methylated amorphous SiO2 (a model of SiOCH), with 2.8 Si-CH3 and 1.4 OH per nm², dicarbonyl(cyclopentadienyl)(ethyl)ruthenium adsorbed on a full inhibitor layer of acetic acid (bound by AcOH + OH* → C2H3O2* + H2O; 0.7 per nm²), 1.45 nm² cell, gas at 10 Pa by transition-state theory on ωB97M-V//r²SCAN+rVV10 (remark: not checked against measurements; one patch of a glass that a learned potential made; the slab may have a lower form; with estimated vibrations) => log10 θ_eq of the intact molecule at 250 °C, neglecting reactions -8.8
amorphous Si3N4, surface groups: 4.3 NH2/nm² + 4.3 NH/nm², tricarbonyl(trimethylenemethane)ruthenium adsorbed on a full inhibitor layer of trichloro(propyl)silane (bound by Si(nPr)Cl3 + H* → SiC3H7Cl2* + HCl; 2.6 per nm²), 1.16 nm² slab cell, gas phase at 10 Pa by transition-state theory on optB88-vdW//r²SCAN+rVV10 (remark: not checked against measurements; one patch of a glass that a learned potential made; the slab has a lower form; with estimated vibrations) => log10 θ_eq of the intact molecule at 250 °C, neglecting reactions -6.5
Ru (0001), bare, tricarbonyl(trimethylenemethane)ruthenium adsorbed on a full inhibitor layer of butylamine (bound by BuNH2 → C4H10N* + ½ H2; 2.5 per nm²), 1.57 nm² slab cell, gas phase at 10 Pa by transition-state theory on optB88-vdW//r²SCAN+rVV10 (remark: not checked against measurements; it binds more strongly between the inhibitors; with estimated vibrations) => log10 θ_eq of the intact molecule at 250 °C, neglecting reactions -6.7